{"formula": "clean TiN(100) vs. a-SiO2 with 4.1 OH/nm²", "case": "initial uptake of bis(tert-butylimido)bis(dimethylamido)molybdenum after the inhibitor butanal (100 Pa; a full layer wherever it stays), at 10 Pa precursor", "xc": "transition-state theory on rev-vdW-DF2//r2SCAN+rVV10 (no better than guessing on published processes)", "remark": "this method missed its lab check on sticking probabilities; first steps on ideal surfaces, not a film's selectivity; one patch of a glass that a learned potential made; the slab has a lower form; this approach missed its lab check on selectivity; uptake on SiO2 may be too high; uptake on TiN(100) is rough", "log₁₀ of the uptake selectivity ratio, TiN(100) over SiO2, at 150 °C": -62.8, "log₁₀ of the uptake selectivity ratio, TiN(100) over SiO2, at 250 °C": -52.9, "log₁₀ of the uptake selectivity ratio, TiN(100) over SiO2, at 350 °C": -46.2}